First-principles data

formula	space group	system	theory	result
α-AgVO3	C2/c	-	G0W0@r2SCAN, before the exciton	calculated G₀W₀ quasiparticle gap (excitonic effects neglected) 3.29 eV
CuSi2BAs4	I-4	-	r2SCAN meta-GGA	density ρ 4.79 g cm⁻³; E_hull (compound itself excluded from the hull) 82 meV atom⁻¹; cohesive energy of the solid 3.90 eV per atom
sodium niobium oxide NaNbO2	P-6m2	-	HSE06 hybrid DFT	calculated minimum direct energy gap 2.40 eV
magnesium iridium germanide Mg2Ir3Ge	P6_3/mmc	-	r2SCAN meta-GGA	density ρ 12.13 g cm⁻³; cohesive energy of the solid 5.18 eV per atom; D(EF) 0.672 per eV per atom
ThRh2Ge2	P4/nmm	-	r2SCAN meta-GGA	calculated energy band gap 0.00 eV
Ag2TaNbO6	R3	-	r2SCAN meta-GGA	atomic volume 12.2 Å³ per atom
calcium aluminum arsenide Ca3Al2As4	C2/c	-	r2SCAN+rVV10	E_form -1.15 eV per atom
MoNO3(AsO4)	C2	-	r2SCAN+D4	magnetic moment per atom 0.00 Bohr magnetons per atom
BaCuAg intermetallic	P-6m2	-	isotropic Eliashberg theory in PBEsol	Tc (isotropic Migdal–Eliashberg) 0.0 K
rubidium bismuth selenide RbBiSe2	R-3m	-	r2SCAN meta-GGA	high-frequency dielectric constant 8.05
Na2SnCl4	Cmmm	-	r2SCAN+rVV10	atomic volume 25.9 Å³ per atom
strontium calcium nitride SrCaN	R3m	-	r2SCAN, from the optical spectrum	plasma frequency ωp of the free electrons 2.71 eV
MgHg intermetallic	Pm-3m	species: O2	r2SCAN meta-GGA	energy released on O2 uptake 10.99 eV per molecule; O2 mass uptake (step 1) 7.1 %
scandium cobalt telluride Sc6CoTe2	P-62m	-	r2SCAN+rVV10	E_form -0.71 eV per atom
ZrZnIn2 intermetallic	P4/mmm	-	r2SCAN meta-GGA	E_hull (compound itself excluded from the hull) 5 meV atom⁻¹; D(EF) 0.24 per eV per atom
CuIn2 intermetallic	P4/mmm	-	DFT (PBEsol)	E_form 0.02 eV per atom